When CoCuIn (I4mm) (at p = 12 GPa) is calculated with DFT (r2SCAN), the change in volume is -6.646 %.
When YAg2Ga2 (I4/mmm) (at 7.5 GPa) is calculated with DFT (r2SCAN), the change in volume is -6.706 %.
When SiH8 (I-4m2) (at 0.5 GPa) is calculated with HSE06+D3, the change in volume is -10.64 %.
When Co9ZnGa2 (P4/mmm) (at p = 4 GPa) is calculated with DFT (PBEsol), the change in volume is -1.817 %.
We ran DFT (PBEsol) on MnRu2Li (R-3m) (at p = 3 GPa) and found that its change in volume is -1.364 %.
We ran DFT (PBEsol) on MnIr3Al2 (P-3m1) (at 10 GPa) and found that its change in volume is -3.598 %.
When SnSb2Te4 (R-3m) (at 6 GPa) is calculated with r2SCAN+rVV10, the change in volume is -11.13 %.
We ran DFT (r2SCAN) on RhSn4 (P3_121) (at p = 0.5 GPa) and found that its change in volume is -0.612 %.